DFT results

## KBiSSe [P2/m]
r²SCAN-L results
remark: doubtful: it includes the strain energy of another functional's geometry
ΔE relative to the R3m ordered structure (33% unlike pairs): 8.313 meV atom⁻¹

## La₂Y₃LuO₉ [#156], -0.8% equibiaxial strain in (10-10)
GGA-PBEsol results
E(ε) − E(0): 0.649 meV atom⁻¹
average in-plane stress (σ_xx + σ_yy)/2 (tensile > 0): -0.820 GPa

## W₃S₂ [#139], cell parameters taken from Nb₃S₂
HSE03+SOC results
theoretical band gap E_g: 0.00 eV

## MnGe₃S₂Te₂ [#166]
r²SCAN results
ΔH_f: -0.23 eV/atom

## C₄H₁₂Cl₂CoN₂₀ [#104], external pressure of 16 GPa
vdW-DF results
CBM effective mass: 1.18 m_e

## Ga₃Al₂P₃As₂ [#160], cell parameters taken from In₃Al₂P₃As₂
r²SCAN results
theoretical band gap E_g: 0.86 eV

## SrMgSb [I4/mmm]
BEEF-vdW results
theoretical band gap E_g: 0.00 eV

## Tl₂NbBr₆ [#12]
LAK results
electronic DOS in a window of about ±0.2 eV centered on the Fermi energy: 1.100 states/eV per atom

## Ba2ZnF6 [I4/mmm]
DD-r²SCANH results
theoretical E_g (direct): 10.69 eV
median optical transition energy: 18.61 eV

## LiSeAsS [Cm], +0.5% biaxial strain in the (100) plane
SCAN results
remark: doubtful
CBM effective mass: 0.12 m_e

## C8H18N2O4 [C2/m]
HSE06+D3(BJ) results
theoretical band gap E_g: 6.92 eV

## NaRuBiSbO₆ [#146], +2.4% equibiaxial strain in (0001)
CHGNet 0.3.0 (machine-learned potential) results
volume: 14.0 Å³ per atom

## MgRuCo₂C [#123], +1.5% equibiaxial strain in (001)
SevenNet-0 (machine-learned potential) results
E(ε) − E(0): 4.935 meV atom⁻¹
average in-plane stress (σ_xx + σ_yy)/2 (tensile > 0): 4.349 GPa

## Zr₃Pt₄As₄ [#121]
HISS results
volume: 20.4 Å³ per atom

## UPd₅Al₂ [#139]
GGA-PBEsol results
ΔH_f: -0.66 eV/atom

## PbFe₄As₁₀O₂₂ [#2], -1% equibiaxial strain in (001)
HISS results
remark: not the ground state
largest atomic spin magnetic moment: 4.270 μ_B